Computed values

## a 6-atom Sn cluster on Ti(0001), lowest heaped or upright form
PBEsol results
remark: the program warned about an electronic state; the slab's magnetism may be an artefact
d_min(Sn-Sn) in the cluster: 2.91 angstrom
minimum distance to surface Ti atoms: 2.59 angstrom
cluster net spin magnetic moment from Hirshfeld analysis: 0.0 μB
E_adh, frozen free-cluster reference (positive = bound): 15.08 eV

## adsorbed Sn cluster of size n = 4 on Si(111) whose top Si atoms each carry one H, most stable of the structures adsorbed flat
r2SCAN+rVV10 results
remark: the flat form isn't level
d_min(Sn-Sn) in the cluster: 2.81 angstrom
minimum distance to surface H atoms: 2.29 angstrom
net atomic charge summed over the cluster, Bader method: 0.07 e
cluster net spin magnetic moment from Hirshfeld analysis: 0.0 μB
E_adh, frozen free-cluster reference (positive = bound): 0.51 eV

## a 3-atom Sn cluster on Cu(111), lowest heaped or upright form
r2SCAN+rVV10 results
d_min(Sn-Sn) in the cluster: 2.81 angstrom
minimum distance to surface Cu atoms: 2.58 angstrom
net atomic charge summed over the cluster, Bader method: 0.39 e
cluster net spin magnetic moment from Hirshfeld analysis: 0.0 μB
E_adh, frozen free-cluster reference (positive = bound): 4.77 eV

## Sn_4 cluster on α-cristobalite SiO2(101) with 4.9 single silanols per nm², lowest-energy 3D or upright configuration
r2SCAN+rVV10 results
d_min(Sn-Sn) in the cluster: 2.79 angstrom
minimum distance to surface O atoms: 2.40 angstrom
net atomic charge summed over the cluster, Bader method: 0.12 e
cluster net spin magnetic moment from Hirshfeld analysis: 0.0 μB
E_adh, frozen free-cluster reference (positive = bound): 0.80 eV